Calculated properties

Pb3HgTe4 [P4/mmm], at 8 GPa
functional: DFT-LDA
remark: doubtful
refractive index at 589 nm: 4.022

Ti$_5$Co$_4$Nb [P4/mmm]
functional: r²SCAN
remark: doubtful: two programs disagree under PBEsol
refractive index at 589 nm: 3.848
extinction coefficient at 193 nm: 2.299

Mo$_7$W$_5$ [P2/m], ε$_{biax}$ = +1% in the (001) plane
functional: GGA-PBEsol
remark: doubtful
refractive index at 589 nm: 4.130

Ag2AuCu5 [Amm2], at 15 GPa
functional: r²SCAN
remark: doubtful: two programs disagree under PBEsol
refractive index at 589 nm: 0.813
refractive index at 193 nm: 1.106

α-Ta2C [P-3m1], +3.38% shear strain between [1-100] and [0001]
functional: r²SCAN
refractive index at 589 nm: 3.550
refractive index at 193 nm: 2.113

RbFeO6I [P312], at 5 GPa
functional: GGA-PBEsol
refractive index at 589 nm: 2.984

Sr2Mg2SiGe [Pmc21]
functional: HSE
remark: doubtful
refractive index at 589 nm: 4.852

CoAlCu$_{10}$ [P$\bar{6}$2m]
functional: GGA-PBEsol
remark: doubtful
refractive index at 589 nm: 1.790

NiCo$_3$Fe$_4$B$_4$ [Amm2]
functional: GGA-PBEsol
refractive index at 589 nm: 3.237
refractive index at 193 nm: 1.564

MoW$_4$Nb$_3$ [P4/mmm], -3% strain applied along the [110] axis
functional: DFT-LDA
remark: doubtful
refractive index at 589 nm: 3.263

Sn$_2$AgCuPd$_4$ [P4/nmm]
functional: TASK
refractive index at 589 nm: 1.040
refractive index at 193 nm: 1.720
extinction coefficient at 193 nm: 1.602

GaAuS$_2$ [I$\bar{4}$2d]
functional: HSE
remark: doubtful: two programs disagree under PBEsol
refractive index at 589 nm: 2.763
extinction coefficient at 589 nm: 0.208
extinction coefficient at 193 nm: 1.346

IrLa$_6$O$_{12}$ [R$\bar{3}$]
functional: r²SCAN
refractive index at 589 nm: 2.635
refractive index at 193 nm: 2.414
extinction coefficient at 193 nm: 0.915

IrN [F$\bar{4}$3m]
functional: GGA-PBEsol
remark: doubtful: two programs disagree under PBEsol
refractive index at 589 nm: 2.670
extinction coefficient at 589 nm: 4.499
refractive index at 193 nm: 1.100
extinction coefficient at 193 nm: 1.376

InRu$_2$Ti$_2$ [P4/mbm], using the Ti$_2$Ni$_2$In cell parameters
functional: GGA-PBEsol
remark: doubtful: two programs disagree under PBEsol
refractive index at 589 nm: 2.888
extinction coefficient at 193 nm: 2.470

Sn6S2PoTe3 [C2/m], +2.25% uniaxial strain along [010]
functional: SOGGA
remark: doubtful
refractive index at 589 nm: 3.502